Computed values

Calculations on neutral Cd on the Ga site in CdZnGa$_{4}$O$_{8}$ [F$\bar{4}$3m, cubic] (28-atom cell, from the pure elements) with PBEsol yield a ΔE$_{f}$ of 4.14 eV.
With MACE-MPA-0 (machine-learned potential), we obtain for Ga$_{4}$Al$_{4}$SiGe$_{3}$O$_{20}$ [P1, triclinic] an excess enthalpy over a mechanical mixture of Pc GaAlGeO$_{5}$ and Pc GaAlSiO$_{5}$ of 0.614 meV/atom.
With revPBE, we obtain for N on the O site (site 2 of 4) in MgCdS$_{2}$O$_{8}$ [Amm2, orthorhombic] (12.5% N) a computed maximum gap around the Fermi energy of 2.273 eV and a computed energy gap between occupied and unoccupied states of 0.561 eV.
Calculations on the Ba$_{2}$IrO$_{4}$ (0 0 1) surface [I4/mmm, tetragonal] (13.1 Å film) with LDA yield a mean nearest-neighbor separation of 2.182 angstrom, a distance between the top and bottom atomic planes of the slab of 10.55 angstrom and a closest atom–atom distance of 1.973 angstrom.
With r2SCAN, we obtain for YIn$_{2}$GaN$_{4}$ [Cm, monoclinic] a computed bandgap of 0.80 eV.
Calculations on Hf$_{3}$VN$_{4}$ [Cmmm, orthorhombic] with PBEsol yield an average DOS within approximately ±0.4 eV of the Fermi level of 0.376 states/eV per atom, a spin polarization near E$_{F}$ of 2.23 % and a maximum site-projected spin moment of 0.922 μ_B.
Calculations on Fe$_{2}$CoPd [Cmcm, orthorhombic] with PBEsol yield a V/N of 12.2 Å³ per atom.
With PBE, we obtain for Hf4ZrNbN6 [P3m1] an average DOS within approximately ±0.4 eV of the Fermi level of 0.318 states/eV per atom.
Calculations on the (11$\bar{2}$0) facet of VN (vanadium nitride) [P6$_{3}$/mmc, hexagonal] (5.5 Å film) with PBE yield a surface formation energy of 2.66 J/m^2.
With PBE, we obtain for neutral Nb on the Ta site in TaNbO$_{5}$ [Pmc2$_{1}$, orthorhombic] (28-atom cell, from the pure elements) (remark: doubtful) a ΔE$_{f}$ of 0.43 eV.
With LDA, we obtain for N on the O site in HfSiO [P4/nmm, tetragonal] (1 in 8) an average DOS within approximately ±0.4 eV of the Fermi level of 0.151 states/eV per atom.
Calculations on N substituting for O (3-fold site) in HfZr2TiO8 [P-42m] (12.5% N) with HSE03 (remark: doubtful) yield a computed maximum gap around the Fermi energy of 2.489 eV.
Calculations on the BaLa$_{2}$ZrO$_{6}$ (0 0 1) surface [P2$_{1}$/c, monoclinic] (6.0 Å film) with PBEsol yield an ionization potential of 4.78 eV.
Experimentally, Mo2NiB2 (Immm) has a band gap of 0 eV (metallic, no gap). With LDA, we obtain for orthorhombic molybdenum nickel boride a computed bandgap of 0.00 eV.
Calculations on a neutral Zn vacancy (next to 3 S and 1 Se) in Zn2SSe [P3m1] (36-atom cell, from the pure elements) with PBEsol yield a ΔE$_{f}$ of 3.51 eV.
Calculations on the PtNiSi$_{2}$ (0 1 0) surface [Pmc2$_{1}$, orthorhombic] (17.6 Å film) with PBE yield an average DOS within approximately ±0.2 eV of the Fermi level of 0.446 states/eV per atom.